DFT results

## a-(SiO2)0.667(B2O3)0.3(Li2O)0.033
r²SCAN+rVV10 results
remark: a learned potential made the glass; the cells have voids
⟨Z*⟩ of B: 2.24 e
⟨Z*⟩ of Li: 1.07 e
⟨Z*⟩ of O: -1.58 e
⟨Z*⟩ of Si: 3.22 e

## a-(Ta2O5)0.69(Ga2O3)0.26(Bi2O3)0.05
r²SCAN+rVV10 results
remark: a learned potential made the glass
⟨Z*⟩ of Bi: 4.43 e
⟨Z*⟩ of Ga: 3.33 e
⟨Z*⟩ of O: -2.37 e
⟨Z*⟩ of Ta: 5.90 e

## a-(Ta2O5)0.587(GeO2)0.413
r²SCAN+rVV10 results
remark: a learned potential made the glass
⟨Z*⟩ of Ge: 3.97 e
⟨Z*⟩ of O: -2.33 e
⟨Z*⟩ of Ta: 6.04 e

## amorphous Ti72Ta21Lu7 oxide
r²SCAN+rVV10 results
remark: a learned potential made the glass
⟨Z*⟩ of Lu: 4.06 e
⟨Z*⟩ of O: -2.63 e
⟨Z*⟩ of Ta: 6.56 e
⟨Z*⟩ of Ti: 5.18 e

## amorphous Ge22Sb22Se56
r²SCAN+rVV10 results
remark: a learned potential made the glass
⟨Z*⟩ of Ge: 2.27 e
⟨Z*⟩ of Sb: 2.50 e
⟨Z*⟩ of Se: -1.88 e

## a-Ge5Sb32Se63 (at.%)
r²SCAN+rVV10 results
remark: a learned potential made the glass
⟨Z*⟩ of Ge: 2.52 e
⟨Z*⟩ of Sb: 3.24 e
⟨Z*⟩ of Se: -1.85 e

## a-B74N26 (at.%, 2.911 g/cm3)
r²SCAN+rVV10 results
remark: a learned potential made the glass
⟨Z*⟩ of B: 0.83 e
⟨Z*⟩ of N: -2.38 e

## amorphous Al73Hf27 oxynitride with 17% N
r²SCAN+rVV10 results
remark: a learned potential made the glass
⟨Z*⟩ of Al: 2.82 e
⟨Z*⟩ of Hf: 4.49 e
⟨Z*⟩ of N: -2.48 e
⟨Z*⟩ of O: -2.11 e

## a-(SiO2)0.883(P2O5)0.117
r²SCAN+rVV10 results
remark: a learned potential made the glass
⟨Z*⟩ of O: -1.59 e
⟨Z*⟩ of P: 3.40 e
⟨Z*⟩ of Si: 3.31 e

## a-(TiO2)0.6(ZrO2)0.4
r²SCAN+rVV10 results
remark: a learned potential made the glass
⟨Z*⟩ of O: -2.62 e
⟨Z*⟩ of Ti: 5.05 e
⟨Z*⟩ of Zr: 5.50 e

## amorphous La50Pb19Hf17Bi14 oxide
r²SCAN+rVV10 results
remark: a learned potential made the glass
⟨Z*⟩ of Bi: 3.60 e
⟨Z*⟩ of Hf: 4.86 e
⟨Z*⟩ of La: 4.19 e
⟨Z*⟩ of O: -2.63 e
⟨Z*⟩ of Pb: 2.70 e

## a-Ge21Si18As27Se34 (at.%)
r²SCAN+rVV10 results
remark: a learned potential made the glass
⟨Z*⟩ of As: -0.50 e
⟨Z*⟩ of Ge: 1.69 e
⟨Z*⟩ of Se: -1.69 e
⟨Z*⟩ of Si: 2.01 e

## a-Si0.88Zr0.12O0.317N1.122
r²SCAN+rVV10 results
remark: a learned potential made the glass
⟨Z*⟩ of N: -2.51 e
⟨Z*⟩ of O: -2.13 e
⟨Z*⟩ of Si: 3.35 e
⟨Z*⟩ of Zr: 4.64 e

## a-Si62H38 (1.868 g/cm3)
r²SCAN+rVV10 results
remark: a learned potential made the glass
⟨Z*⟩ of H: -0.56 e
⟨Z*⟩ of Si: 0.34 e

## a-(ZnO)0.5(SiO2)0.3(WO3)0.2
r²SCAN+rVV10 results
remark: a learned potential made the glass
⟨Z*⟩ of O: -1.76 e
⟨Z*⟩ of Si: 3.29 e
⟨Z*⟩ of W: 4.56 e
⟨Z*⟩ of Zn: 2.20 e

## a-(In2O3)0.266(SiO2)0.38(MgO)0.177(ZnO)0.177
r²SCAN+rVV10 results
remark: a learned potential made the glass
⟨Z*⟩ of In: 3.16 e
⟨Z*⟩ of Mg: 2.07 e
⟨Z*⟩ of O: -1.90 e
⟨Z*⟩ of Si: 3.19 e
⟨Z*⟩ of Zn: 2.11 e